Calculated properties

crystal & symmetry & system & method & work function [eV] \\
\hline
TiRe4OsN2 & No. 164 & (10-10) facet & r2SCAN & 4.92 \\
BaPdSb & No. 194 & (10-12) facet & r2SCAN & 3.63 \\